Q: What does r2SCAN give for Co7Ni9 (Pm-3m)?
A: The color coordinate L* is 82, the a* coordinate in CIELAB color space is -2, the CIE b* is -1 and the CIELAB chroma C* is 2.

Q: What does r2SCAN give for cubic HfSb (No. 198)?
A: The color coordinate L* is 74, the a* coordinate in CIELAB color space is 0.00, the CIE b* is 1 and the CIELAB chroma C* is 1.

Q: What does r2SCAN give for tetragonal VRu<sub>3</sub>Ga<sub>2</sub> (No. 123)?
A: The color coordinate L* is 81, the a* coordinate in CIELAB color space is 0.00, the CIE b* is 0.00 and the CIELAB chroma C* is 1.

Task: estimate the r2SCAN result for orthorhombic MoNi<sub>2</sub>Ir (No. 62).
Answer: color coordinate L* 85, a* coordinate in CIELAB color space 0.00, CIE b* -2 and CIELAB chroma C* 2

Q: What does r2SCAN give for orthorhombic V<sub>3</sub>Mn<sub>2</sub>Al<sub>3</sub> (No. 71)?
A: The color coordinate L* is 76, the a* coordinate in CIELAB color space is -1, the CIE b* is 0.00 and the CIELAB chroma C* is 1.

Task: estimate the r2SCAN result for tetragonal Ta<sub>5</sub>Ga<sub>3</sub> (No. 140).
Answer: color coordinate L* 74, a* coordinate in CIELAB color space 1, CIE b* 1 and CIELAB chroma C* 1

Q: What does r2SCAN give for orthorhombic TiMo (No. 74)?
A: The color coordinate L* is 80, the a* coordinate in CIELAB color space is 1, the CIE b* is 1 and the CIELAB chroma C* is 1.

Q: What does r2SCAN give for La2Cu3AgGa4 (P-4m2)?
A: The color coordinate L* is 79, the a* coordinate in CIELAB color space is 1, the CIE b* is 5 and the CIELAB chroma C* is 5.

Task: estimate the r2SCAN result for Y2Ir2Cu (Immm).
Answer: color coordinate L* 74, a* coordinate in CIELAB color space 1, CIE b* -2 and CIELAB chroma C* 3

Task: estimate the r2SCAN result for orthorhombic V<sub>5</sub>As (No. 65).
Answer: color coordinate L* 78, a* coordinate in CIELAB color space 1, CIE b* -1 and CIELAB chroma C* 1

Task: estimate the r2SCAN result for V4CN (P21/c).
Answer: color coordinate L* 79, a* coordinate in CIELAB color space 1, CIE b* -1 and CIELAB chroma C* 1

Task: estimate the r2SCAN result for orthorhombic Mg<sub>14</sub>ZrCu (No. 38).
Answer: color coordinate L* 91, a* coordinate in CIELAB color space 1, CIE b* 0.00 and CIELAB chroma C* 1

Q: What does r2SCAN give for PdAu6Al2 (C2/m)?
A: The color coordinate L* is 82, the a* coordinate in CIELAB color space is 5, the CIE b* is 8 and the CIELAB chroma C* is 10.

Task: estimate the r2SCAN+rVV10 result for tetragonal SrCdBi<sub>2</sub> (No. 139).
Answer: color coordinate L* 73, a* coordinate in CIELAB color space 0.00, CIE b* -11 and CIELAB chroma C* 11

Task: estimate the r2SCAN result for tetragonal Sr<sub>2</sub>RhZn<sub>4</sub>Ga<sub>3</sub> (No. 115).
Answer: color coordinate L* 81, a* coordinate in CIELAB color space -1, CIE b* 1 and CIELAB chroma C* 2

Q: What does r2SCAN give for monoclinic Mg<sub>2</sub>ZnGa<sub>3</sub> (No. 8)?
A: The color coordinate L* is 87, the a* coordinate in CIELAB color space is -1, the CIE b* is -3 and the CIELAB chroma C* is 3.

Task: estimate the r2SCAN result for VRuRhAl (F-43m).
Answer: color coordinate L* 80, a* coordinate in CIELAB color space 1, CIE b* 1 and CIELAB chroma C* 2

Task: estimate the r2SCAN result for cubic Co<sub>5</sub>AuS<sub>8</sub> (No. 216).
Answer: color coordinate L* 72, a* coordinate in CIELAB color space 1, CIE b* 2 and CIELAB chroma C* 2

Q: What does r2SCAN give for Ba2PdO2F2 (I4/mmm)?
A: The color coordinate L* is 39, the a* coordinate in CIELAB color space is 0.00, the CIE b* is -11 and the CIELAB chroma C* is 11.

Q: What does r2SCAN give for hexagonal HfZrAsP (No. 186)?
A: The color coordinate L* is 74, the a* coordinate in CIELAB color space is -1, the CIE b* is 4 and the CIELAB chroma C* is 4.

Q: What does r2SCAN give for tetragonal MoPd<sub>3</sub>Cu<sub>2</sub> (No. 123)?
A: The color coordinate L* is 83, the a* coordinate in CIELAB color space is -1, the CIE b* is 0.00 and the CIELAB chroma C* is 1.

Task: estimate the r2SCAN result for tetragonal LaRhIrGa<sub>2</sub> (No. 119).
Answer: color coordinate L* 78, a* coordinate in CIELAB color space 0.00, CIE b* 4 and CIELAB chroma C* 4

Q: What does r2SCAN give for Au7Sn2Ge2 (C2/m)?
A: The color coordinate L* is 89, the a* coordinate in CIELAB color space is -1, the CIE b* is 4 and the CIELAB chroma C* is 4.

Task: estimate the r2SCAN result for AlB2-type gadolinium disilicide.
Answer: color coordinate L* 84, a* coordinate in CIELAB color space 1, CIE b* 3 and CIELAB chroma C* 3

Task: estimate the r2SCAN result for orthorhombic Hf<sub>3</sub>PdC (No. 63).
Answer: color coordinate L* 78, a* coordinate in CIELAB color space 0.00, CIE b* 10 and CIELAB chroma C* 10

Task: estimate the r2SCAN result for tetragonal PaCuGeO (No. 129).
Answer: color coordinate L* 78, a* coordinate in CIELAB color space -3, CIE b* 13 and CIELAB chroma C* 13

Q: What does r2SCAN give for cubic Ca<sub>6</sub>Mg<sub>2</sub>Rh (No. 225)?
A: The color coordinate L* is 86, the a* coordinate in CIELAB color space is 0.00, the CIE b* is 11 and the CIELAB chroma C* is 11.

Q: What does r2SCAN give for tetragonal Y<sub>9</sub>Mg<sub>5</sub>Pt<sub>4</sub> (No. 123)?
A: The color coordinate L* is 76, the a* coordinate in CIELAB color space is 2, the CIE b* is 2 and the CIELAB chroma C* is 3.

Task: estimate the r2SCAN result for orthorhombic BaMg<sub>3</sub>Rh<sub>2</sub> (No. 63).
Answer: color coordinate L* 82, a* coordinate in CIELAB color space -1, CIE b* 7 and CIELAB chroma C* 7

Q: What does r2SCAN give for tetragonal CrRu<sub>3</sub>Ga<sub>2</sub> (No. 123)?
A: The color coordinate L* is 79, the a* coordinate in CIELAB color space is 4, the CIE b* is 0.00 and the CIELAB chroma C* is 4.

Q: What does r2SCAN give for triclinic AuAsSe (No. 1)?
A: The color coordinate L* is 73, the a* coordinate in CIELAB color space is 1, the CIE b* is 6 and the CIELAB chroma C* is 6.

Task: estimate the r2SCAN result for tetragonal CaNi<sub>4</sub>SbP<sub>2</sub> (No. 123).
Answer: color coordinate L* 72, a* coordinate in CIELAB color space -1, CIE b* 7 and CIELAB chroma C* 7